{"formula": "HfSnO4", "sg": "I41/a", "case": "at 4 GPa", "xc": "DFT-r2SCAN", "remark": "doubtful", "hole mass (harmonic mean over directions) [m_e]": 2.083}
{"formula": "Tl2ClBr", "sg": "P4mm", "case": "on the lattice of Cs2ClBr", "xc": "DFT-PBE", "remark": "doubtful", "hole mass (harmonic mean over directions) [m_e]": 2.093}
{"formula": "ScYAl2O6", "sg": "Fm-3m", "xc": "DFT-PBEsol", "hole mass (harmonic mean over directions) [m_e]": 0.658}
{"formula": "lead metaantimonate (PbSb2O6)", "sg": "R-3m", "case": "at 4.5 GPa", "xc": "DFT-PBE", "remark": "doubtful", "hole mass (harmonic mean over directions) [m_e]": 5.465}
{"formula": "Hf2Si3C5", "sg": "P3m1", "xc": "DFT-PBEsol", "remark": "doubtful", "hole mass (harmonic mean over directions) [m_e]": 1.478}
{"formula": "ZrPtGe", "sg": "F-43m", "xc": "DFT (LDA)", "hole mass (harmonic mean over directions) [m_e]": 0.411, "shear modulus (Hill average) [GPa]": 65.56, "Young's modulus (Hill average) [GPa]": 174.5, "elastic constant C11 [GPa]": 236.2, "elastic constant C12 [GPa]": 139.9}
{"formula": "B6N5P", "sg": "R32", "case": "at 1 GPa", "xc": "GFN1-xTB (tight binding)", "remark": "doubtful", "hole mass (harmonic mean over directions) [m_e]": 0.698}
{"formula": "Cd3Bi2S2Cl8", "sg": "C2/m", "xc": "r2SCAN+D3(BJ)", "hole mass (harmonic mean over directions) [m_e]": 1.785}
{"formula": "6H-zinc(II) selenide", "case": "+1.5% uniaxial strain along [1-100]", "experiment": "unstrained ZnSe (F-43m): hole mass 0.6 m_e (density-of-states)", "xc": "DFT-r2SCAN", "hole mass (harmonic mean over directions) [m_e]": 0.306}
{"formula": "Ga2Al2PAs3", "sg": "P-4m2", "case": "-1% biaxial strain in the (001) plane", "xc": "r2SCAN+D3(BJ)-ATM", "hole mass (harmonic mean over directions) [m_e]": 0.230}
{"formula": "Ba3ZrTi2O9", "sg": "Pmm2", "case": "+1.2% biaxial strain in the (001) plane", "xc": "DFT (LDA)", "remark": "doubtful", "hole mass (harmonic mean over directions) [m_e]": 1.248}
{"formula": "HgInGaS4", "sg": "Aem2", "xc": "DFT-PBEsol", "hole mass (harmonic mean over directions) [m_e]": 0.715}
{"formula": "OsSb2", "sg": "Pnnm", "case": "-1% uniaxial strain along [100]", "xc": "GLLB-SC", "hole mass (harmonic mean over directions) [m_e]": 0.371}
{"formula": "InGaZnO4", "sg": "R3m", "case": "+1.6% biaxial strain in the (0001) plane", "xc": "r2SCAN+rVV10", "remark": "doubtful", "hole mass (harmonic mean over directions) [m_e]": 1.213}
{"formula": "LaBiAl2O6", "sg": "R32", "xc": "DFT-PBEsol", "hole mass (harmonic mean over directions) [m_e]": 1.823}
{"formula": "MgCd2S3", "sg": "P63mc", "case": "+2% biaxial strain in the (10-10) plane, other dimensions held", "xc": "DFT-PBE", "hole mass (harmonic mean over directions) [m_e]": 0.460, "energy relative to the unstrained cell [meV/atom]": 6.520, "mean in-plane stress, positive in tension [GPa]": 2.236}
{"formula": "TiSnS4", "sg": "P-3m1", "case": "+0.8% biaxial strain in the (0001) plane", "xc": "PBE+D3(BJ)", "remark": "doubtful: the gap is so narrow that the bands may be inverted", "hole mass (harmonic mean over directions) [m_e]": 0.621}
{"formula": "SnSi5C6", "sg": "P3m1", "case": "-1.6% biaxial strain in the (0001) plane", "xc": "TPSS", "hole mass (harmonic mean over directions) [m_e]": 0.588}
{"formula": "MgMnSe2", "sg": "P-4m2", "xc": "DFT (LDA)", "hole mass (harmonic mean over directions) [m_e]": 2.551, "highest zone-centre vibration of the computed cell [cm⁻¹]": 296.2, "largest spin moment on one atom [μB]": 4.271}
{"formula": "LiLaHfZrO6", "sg": "I-4", "xc": "DFT-r2SCAN", "hole mass (harmonic mean over directions) [m_e]": 1.159}
{"formula": "Ga4Cl7", "sg": "R-3m", "case": "at 6 GPa", "xc": "DFT-PBEsol", "hole mass (harmonic mean over directions) [m_e]": 1.431}
{"formula": "Hf3Zr3Si2O16", "sg": "C2", "xc": "DFT-PBEsol", "hole mass (harmonic mean over directions) [m_e]": 2.286}
{"formula": "LaYAl2O6", "sg": "P-3m1", "xc": "DFT-r2SCAN", "hole mass (harmonic mean over directions) [m_e]": 1.775}
{"formula": "W3MoO12", "sg": "R-3", "case": "+2% biaxial strain in the (11-20) plane", "xc": "DFT-PBE", "remark": "doubtful", "hole mass (harmonic mean over directions) [m_e]": 2.151, "energy relative to the unstrained cell [meV/atom]": 13.32}
{"formula": "Sn2Ge2SeTe3", "sg": "Pm", "xc": "r2SCAN+rVV10", "hole mass (harmonic mean over directions) [m_e]": 0.331}
{"formula": "hafnium germanate (HfGeO4)", "sg": "P-421m", "xc": "DFT-PBE", "hole mass (harmonic mean over directions) [m_e]": 1.886}
{"formula": "NaAgB2Se4", "sg": "I422", "xc": "PBE+D3(BJ)", "remark": "doubtful", "hole mass (harmonic mean over directions) [m_e]": 1.626}
{"formula": "MgCdAlGa3S8", "sg": "R3m", "xc": "DFT-PBEsol", "remark": "doubtful", "hole mass (harmonic mean over directions) [m_e]": 0.804}
{"formula": "Ge2SSe", "sg": "Pmn21", "xc": "DFT (LDA)", "hole mass (harmonic mean over directions) [m_e]": 0.351}
{"formula": "LaScB2O6", "sg": "R-3", "case": "+0.75% uniaxial strain along [11-20]", "xc": "DFT-PBEsol", "remark": "doubtful", "hole mass (harmonic mean over directions) [m_e]": 1.799}
{"formula": "W4S3Se5", "sg": "P3m1", "case": "-1% biaxial strain in the (0001) plane", "xc": "DFT (LDA)", "hole mass (harmonic mean over directions) [m_e]": 0.969}
{"formula": "Zn3CdSn2O8", "sg": "Pm", "case": "-2.4% uniaxial strain along [001]", "xc": "DFT-PBEsol", "hole mass (harmonic mean over directions) [m_e]": 1.350, "energy relative to the unstrained cell [meV/atom]": 2.756, "uniaxial stress, positive in tension [GPa]": -3.037}